According to r2SCAN meta-GGA, CaAl2S4 (I422) (uniaxial strain ε = +0.8% along [100]) (remark: doubtful) has a me* of 0.56 m_e.

At the r2SCAN+D3(BJ) level, Si2H4O2SSe (Pc) (2 GPa) (remark: doubtful) shows a me* of 1.96 m_e.

According to r2SCAN+rVV10, LiYTi2O6 (R3) (keeping the LiScTi2O6 lattice) (remark: doubtful) has a me* of 2.29 m_e.

At the DFT (PBEsol) level, Sc3InGaN5 (Imm2) (-1.5% biaxial strain in the (001) plane) shows a me* of 0.30 m_e.

According to r2SCAN+SOC, HfFe2Ge (Fm-3m) (remark: doubtful) has a me* of 1.24 m_e.

At the r2SCAN meta-GGA level, ZrTi2Pt3Si3 (P3m1) (biaxially strained by +1% in the (0001) plane) shows a me* of 0.52 m_e.

At the DFT (PBEsol) level, SnAs2O7 (P63/m) shows a me* of 0.45 m_e.

According to r2SCAN meta-GGA, Ag3ScGa2Se6 (I-4) has a me* of 0.24 m_e.

At the DFT-LDA level, AgC6F5 (Cmcm) (+1.12% shear strain between [001] and [100]) shows a me* of 1.43 m_e.

According to HSE06 hybrid DFT, orthorhombic MgSiN2 (Pna21) (uniaxial strain ε = +0.8% along [001]) has a me* of 0.36 m_e.

At the r2SCAN meta-GGA level, MgCu2SiS4 (Pmn21) (-0.5% biaxial strain in the (001) plane) shows a me* of 0.27 m_e.

According to rVV10, C4H5N3O5 (P-1) (biaxially strained by -2.4% in the (001) plane) (remark: doubtful) has a me* of 4.86 m_e.

According to DFT-LDA, AgZnGaS3 (Cm) (biaxially strained by +1% in the (001) plane) has a me* of 0.13 m_e.

According to r2SCAN+D3(BJ), C2N2S2Se (Pnma) (+3.6% biaxial strain in the (001) plane, other dimensions held) has a me* of 0.85 m_e.

According to r2SCAN meta-GGA, ordered Sc0.4In0.2Ga0.4N (I4mm) has a me* of 0.32 m_e.

According to TPSS, BaSr2CaS4 (Cmmm) (-3% biaxial strain in the (001) plane) has a me* of 0.41 m_e.

According to r2SCAN meta-GGA, Na2PbGe2Te4 (C2/m) has a me* of 0.21 m_e.

According to r2SCAN meta-GGA, CsCl3 (R-3m) has a me* of 2.57 m_e.

According to r2SCAN meta-GGA, PbZrO3 (P21/m) (uniaxial strain ε = -2.4% along [010]) has a me* of 0.60 m_e.

According to r2SCAN meta-GGA, Bi2PbO5 (Cmc21) has a me* of 0.58 m_e.

According to r2SCAN meta-GGA, CaPtO3 (Cmcm) has a me* of 1.08 m_e.

At the r2SCAN+D3(BJ) level, ScO2 (C2/m) (biaxially strained by -1.2% in the (001) plane) shows a me* of 1.50 m_e.

At the MVS level, Pb2Hg2SSe3 (P3m1) shows a me* of 0.37 m_e.

According to DFT (PBEsol), ordered Hg0.2Zn0.4Cd0.4S0.2Te0.8 (P1) has a me* of 0.05 m_e.

At the DFT (PBEsol) level, Mg2Pd2TeSeO12 (C2) shows a me* of 1.72 m_e.

According to r2SCAN meta-GGA, chalcopyrite CuGaS2 (uniaxial strain ε = -2% along [110]) has a me* of 0.17 m_e. Experiment gives unstrained CuGaS2 (I-42d) an electron mass of 0.13 m_e (phase-shift-difference).

According to DFT-LDA, NaTlZn2P2 (P-3m1) has a me* of 0.30 m_e.

At the DFT (PBEsol) level, SrAsH (R3m) shows a me* of 0.34 m_e.

At the DFT (PBEsol) level, KBe2BO3H2 (R32) (keeping the KBe2BO3F2 lattice) shows a me* of 0.74 m_e.

According to DFT (PBEsol), Cs3KRb2O6 (Imm2) (biaxially strained by -1.2% in the (001) plane) has a me* of 0.60 m_e.

At the DFT-LDA level, TaNbO5 (Pm) (+2.4% biaxial strain in the (001) plane, other dimensions held) (remark: doubtful) shows a me* of 0.42 m_e.

According to DFT (PBEsol), AgC2N3 (Cmcm) (uniaxial strain ε = +1% along [001]) has a me* of 0.39 m_e.